compound & case & functional & remark & force pulling the OH back (at 50.29 fs) [eV/Å] & force pulling the OH back (at 59.24 fs) [eV/Å] & force pulling the OH back (at 70.11 fs) [eV/Å] & force pulling the OH back (at 81.09 fs) [eV/Å] \\
\hline
hydroxylated monoclinic HfO2(-111), with 2.3 terminal OH, 2.3 bridging OH and 2.3 H2O per nm² & recoil ejection of OH from the surface, kick along the outward normal to the group OH as a whole, which has 1 O-Hf bond to the surface and whose O lies 0.56 Å below the highest atom, 1.31 nm² cell at 0 K, one trajectory after a recoil of 8.088 eV & r2SCAN molecular dynamics & the fragment may still share charge with the slab where its flight was stopped & 0.80 & 0.54 & 0.35 & 0.19 \\